Computed values

## LiSc₂Ir (#225)
r2SCAN meta-GGA results
magnetization M: 0.00 μB per atom